Crystal, Symmetry, Case, Functional, Remark, Result
AlB2, P6/mmm, "hafnium on the aluminum site, substitution level 1/18", DFT-PBEsol, -, average DOS within approximately ±0.4 eV of the Fermi level 0.116 states/eV per atom
AgNi2Sb4, C2/m, -, DFT (r2SCAN), -, average DOS within approximately ±0.4 eV of the Fermi level 0.349 states/eV per atom
GaNi6Fe, P4/mmm, "neutral iron on the nickel site (next to 2 Fe, 2 Ga and 8 Ni), 32-atom host supercell", DFT-PBEsol, -, average DOS within approximately ±0.4 eV of the Fermi level 0.842 states/eV per atom; spin polarisation of the electronic states near the Fermi level -32.24 %; net spin magnetic moment per cell 23.12 Bohr magnetons; maximum site-projected spin moment 2.798 Bohr magnetons
NiCo5Se8, I-4m2, "neutral missing cobalt atom (6-fold site), 28-atom host supercell", TASK, -, average DOS within approximately ±0.4 eV of the Fermi level 0.595 states/eV per atom
L12 Pd3Fe, Pm-3m, "cadmium on the iron site, substitution level 1/8", HISS, -, average DOS within approximately ±0.4 eV of the Fermi level 0.329 states/eV per atom; spin polarisation of the electronic states near the Fermi level -28.05 %; net spin magnetic moment per cell 33.53 Bohr magnetons; maximum site-projected spin moment 3.912 Bohr magnetons
BaMoSbO6, P312, -, hybrid DFT (HSE06), -, average DOS within approximately ±0.4 eV of the Fermi level 0.200 states/eV per atom
PtPdNi2Si2, P4mm, "Al substituting for Ni, 1 in 8", MGGAC, -, average DOS within approximately ±0.4 eV of the Fermi level 0.346 states/eV per atom
GaAgPdPt, P4mm, -, DFT (r2SCAN), -, average DOS within approximately ±0.4 eV of the Fermi level 0.250 states/eV per atom
WPO5, C2/c, "antimony on the phosphorus site, substitution level 1/4", r2SCAN+SOC, "doubtful: the average over energy may be far from the value at the Fermi level itself, and can even change the other way", average DOS within approximately ±0.4 eV of the Fermi level 0.252 states/eV per atom
Mo6W3Nb, P2_1/m, -, DFT-PBEsol, -, average DOS within approximately ±0.4 eV of the Fermi level 0.532 states/eV per atom
RuHf2Ge2, P4/mbm, "neutral hafnium on the ruthenium site, 30-atom host supercell", mBEEF, -, average DOS within approximately ±0.4 eV of the Fermi level 0.462 states/eV per atom
Ca2Mg3Ga, R-3m, "Si substituting for Ga, 12.5% Si", hybrid DFT (HSE06), -, average DOS within approximately ±0.4 eV of the Fermi level 0.513 states/eV per atom